Computed values

Within r2SCAN+rVV10, KVBr2F4 in C2/m is found to have an electron effective mass at 5° from the a axis of 2.8 m_0, an electron m* (∥ b) of 9.5 m_0 and an electron effective mass along a direction 5° from the reciprocal axis c* of 22 m_0.